AlGa$_{3}$P$_{4}$ in P-43m, tantalum interstitial (Ta$_\text{i}$), atomically ordered alloy by r2SCAN meta-GGA -> net atomic charge of Ta from Bader analysis, defect charge state +4 1.49 e, net atomic charge of Ta from Bader analysis, defect charge state +2 1.13 e, net atomic charge of Ta from Bader analysis, defect charge state +1 1.00 e, net atomic charge of Ta from Bader analysis, defect charge state 0 0.84 e, net atomic charge of Ta from Bader analysis, defect charge state -1 0.71 e
AlGaSb$_{2}$ in P-4m2, tantalum substitutional on aluminum (Ta$_\text{Al}$), atomically ordered alloy by r2SCAN+rVV10 -> net atomic charge of Ta from Bader analysis, defect charge state +1 1.11 e, net atomic charge of Ta from Bader analysis, defect charge state 0 1.00 e